DFT results

1. CdZnO2 [Cm], neutral Zn vacancy, under +3% of biaxial strain in the (10-10) plane (on the ordered crystal's own axes), 36-atom cell: r2SCANh net spin moment of the cell 2 μB, largest spin moment on one atom 0.391 μB
2. chalcopyrite cadmium germanium diphosphide [I4̄2d]: GLLB-SC hole mass (harmonic mean over directions) 0.207 m_e
3. hexagonal AgMo₂KC₂ [P6̄m2], neutral vacant Ag site, 24-atom supercell: GGA-PBEsol density of states within about 0.4 eV of the Fermi level 0.689 states/eV per atom
4. Ge2Si [P-1], Sb substituting for Ge (site 3 of 4), 1 in 16: optB88-vdW (remark: doubtful) substitution energy 0.78 eV